Computed values

SnSiO4 (Cmmm), neutral Si vacancy, 24-atom cell | DFT (r2SCAN) | average outward relaxation of the first-neighbor shell around the defect 0.210 Å | maximum atomic displacement in the host lattice 0.355 Å
Ge<sub>2</sub>SiC (P3m1, no. 156) | DFT (PBE) | N(E) within ~0.4 eV of E<sub>F</sub> 0.192 states/eV per atom
TiPtSi<sub>2</sub>(010) (Pmn2<sub>1</sub>, no. 31), 11.2 Å film | DFT (PBEsol) | mean nearest-neighbour (NN) spacing 2.497 Å | film thickness (nucleus to nucleus) 9.752 Å | smallest interatomic separation 2.407 Å
TiNbGe<sub>2</sub>Si<sub>2</sub> (C2, no. 5) | PET-OMat-S (machine-learned potential) | bulk modulus B<sub>0</sub> 140 GPa
In<sub>3</sub>Ga<sub>3</sub>As<sub>5</sub>Sb (P3m1, no. 156), neutral gallium vacancy (site 1 of 3), 36-atom cell | DFT (PBEsol) (remark: doubtful) | total magnetic moment per cell 0.953 μB
CuPt-ordered Ga<sub>2</sub>PAs(11-20), 5.9 Å film | revPBE | electron affinity 4.62 eV
InGaAsSb (P3m1), neutral Sb-on-Ga antisite, 36-atom cell | DFT (PBEsol) | average outward relaxation of the first-neighbor shell around the defect 0.247 Å | maximum atomic displacement in the host lattice 0.255 Å
TiSiO<sub>4</sub> (titanium orthosilicate) (Pmn2<sub>1</sub>, no. 31) | DFT (r2SCAN) | computed minimum vertical band gap 2.083 eV
LaPtIn (P-62m, no. 189) | DFT (PBE) | formation enthalpy -0.98 eV per atom
tetragonal FeTe (P4/nmm), sheet, 1 layer | r2SCAN+rVV10 | N(E) within ~0.2 eV of E<sub>F</sub> 0.538 states/eV per atom | spin polarization near E<sub>F</sub> 49.95 % | maximum atom-resolved spin moment 2.590 μB
B2 PdMn (Pm-3m, no. 221), manganese-site zinc, 1 in 16 | DFT (PBE) | a 3.104 Å | average distance from the impurity site to the 8 nearest atoms 2.660 Å | volume change per atom -0.235 %
Heusler Co<sub>2</sub>FeSi, neutral cobalt vacancy, 32-atom cell | DFT (PBEsol) | total magnetic moment per cell 39.84 μB | maximum atom-resolved spin moment 2.697 μB
RuIrSi<sub>2</sub>, (110)-oriented film, about 15 Å thick, with Pd for the outermost Ru | DFT (r2SCAN) | workfunction 4.91 eV
Ho<sub>3</sub>ScN<sub>4</sub> (Pm-3m, no. 221), neutral nitrogen vacancy (next to 6 Ho), 32-atom cell | DFT (PBEsol) (remark: not the ground state; doubtful: the cells may be in different spin or electronic states, so their differences needn't come from the stated change) | total magnetic moment per cell 47.66 μB | maximum atom-resolved spin moment 3.829 μB
TaMoS<sub>2</sub>Te<sub>2</sub> (P3m1, no. 156), sulfur-site arsenic (next to 3 Mo), 1 in 8 | PBE+D3(BJ) | average distance from the impurity site to the 3 nearest atoms 2.538 Å
Th2Al, (101) film, about 9 Å thick, with Ga for the outermost Al | DFT (r2SCAN) | workfunction 3.12 eV
Y<sub>2</sub>Sc<sub>2</sub>AlN<sub>5</sub> (R3m, no. 160), yttrium-site strontium (site 1 of 2), 1 in 6 | DFT (PBEsol) | a 3.243 Å | lattice parameter c 39.55 Å | average distance from the impurity site to the 6 nearest atoms 2.491 Å | volume change per atom 1.427 %
SnSi<sub>2</sub>CGe<sub>2</sub>(010) (Cm, no. 8), 7.4 Å film | PBEsol+D3(BJ) (remark: doubtful: it includes the strain energy of another functional's geometry) | surface energy σ 1.06 J m-2
Co4GeSi3 (R3), Al substituting for Co (next to 6 Co, 1 Ge and 6 Si), 1 in 16 | DFT (PBEsol) | a 6.306 Å | lattice parameter c 7.813 Å | average distance from the impurity site to the 13 nearest atoms 2.595 Å | volume change per atom 2.179 %
Ga<sub>2</sub>AlP<sub>3</sub>(100) (I-4m2, no. 119), 3.9 Å film | PBE+D3(BJ) | ionisation energy 5.77 eV
Al5PAs3Sb (R3m), neutral As vacancy (site 1 of 3), 70-atom cell, from the pure elements | SevenNet-0 (machine-learned potential) | formation enthalpy 3.27 eV
CsLiCrO<sub>4</sub> (cesium lithium chromate) (F-43m, no. 216) | PBE0 | computed minimum vertical band gap 5.110 eV
WMoN<sub>2</sub>(11-20) (P3m1, no. 156), 5.9 Å film | DFT (PBE) | mean nearest-neighbour (NN) spacing 1.969 Å | film thickness (nucleus to nucleus) 4.710 Å | smallest interatomic separation 1.930 Å
Pt2GeSi (Pmn21), (100) surface, 5.5 Å film | DFT (PBE) | workfunction 4.74 eV